Simulation summary

Within PBE, WAlBi(100) (I4mm, No. 107) (thickness t = 3.5 Å) (remark: doubtful: the cells may differ in a second way, such as a distortion that only some of them made, so their differences needn't come from the stated change) is found to have a work function of 4.18 eV.